formula & system & method & remark & isotropic ¹⁷⁷Hf hyperfine coupling a [MHz] & axial ¹⁷⁷Hf hyperfine coupling b (A∥ = a + 2b) [MHz] \\
\hline
baddeleyite-type hafnium oxide & H-W pair (H(i)–W(Hf)), charge +1, spin 1, about C1 symmetry, nucleus: Hf with 7 O at 2.04 to 2.25 Å, 3.36 Å from the atom with the most spin, the lower in isotropic coupling's size of 2 such & HSE06 & hardly checked against measurements for such a metal; the isotropic part lacks core polarization & 6.64 & 0.27 \\